Computed values

According to revTPSS, orthorhombic WMoO6 [#35] (remark: doubtful) has a mh* (harmonic average over directions) of 1.645 mₑ.
At the DFT-PBEsol level, hexagonal GeSiO4 [#186] (at 20 GPa) shows an a of 5.270 Å, a cell parameter along the c axis of 8.593 Å, a crystallographic density Dx of 2.646 g/cm3, a mean nearest-neighbour distance of 1.576 Å, a minimum first-shell distance around Ge of 1.668 Å and a longest Ge–X distance (X = first-shell neighbor) of 1.668 Å.
According to DFT-r2SCAN, monoclinic In6PAs2Sb3 [#8] has an a of 5.873 Å, a lattice constant b of 5.861 Å, a cell parameter along the c axis of 18.28 Å, a crystallographic density Dx of 6.517 g/cm3, a mean nearest-neighbour distance of 2.778 Å and a cell angle beta (conventional cell) of 90.04 °.
At the PBE+D2 level, rhombohedral VNbCN [#160] (-1.6% biaxial strain in the (0001) plane) shows a N(E) within ~0.2 eV of EF of 0.423 states/eV per atom and an average Fermi velocity of 4.684 10⁵ m/s.
At the DFT-PBEsol level, tetragonal Hg2Cd [#139] shows a N(E) within ~0.2 eV of EF of 0.295 states/eV per atom.
At the HSE06@PBE level, trigonal BAlN2 [#156] shows a calculated minimum direct band gap of 6.515 eV.
According to r2SCAN+D3(BJ), trigonal BeCl2 (beryllium chloride) [#164] has a K0 of 36 GPa.
At the rev-vdW-DF2 level, cubic TiGe [#216] (remark: without LO-TO splitting) shows a highest-frequency Γ mode without LO–TO splitting of 247 cm⁻¹.
At the DFT-PBEsol level, trigonal AlInN2 [#156] shows an electron band mass of 0.12 mₑ.
At the DFT-PBEsol level, triclinic Ge2SnSiO8 [#1] (-1.5% biaxial strain in the (001) plane) shows an a of 5.097 Å, a lattice constant b of 5.139 Å, a cell parameter along the c axis of 8.799 Å, a crystallographic density Dx of 3.474 g/cm3, a mean nearest-neighbour distance of 1.716 Å and a minimum first-shell distance around Sn of 1.934 Å.
At the MACE-MPA-0 (machine-learned potential) level, delta-molybdenum mononitride [#186] (+3% uniaxial strain along [0001], other dimensions held) (remark: doubtful) shows a strain energy of 21.80 meV/atom and a uniaxial stress σ (positive in tension) of 22.74 GPa.
At the MS2 level, LaZn [Pm-3m] (on the lattice of YZn) shows a N(E) within ~0.2 eV of EF of 0.878 states/eV per atom and an average Fermi velocity of 5.246 10⁵ m/s.